AlB2N2P (P-6m2) by r2SCAN+D3(BJ) (remark: doubtful: the gap is so narrow that the bands may be inverted) -> orientationally averaged effective hole mass (harmonic average) 0.090 mₑ
CrSSe (P3m1) by SCAN -> near-Fermi-level density of states (DOS, window half-width ≈ 0.2 eV) 0.461 states/eV per atom, ⟨vF⟩ 4.577 10⁵ m/s, spin polarisation of the electronic states near the Fermi level 54.34 %, largest on-site spin moment 2.735 μB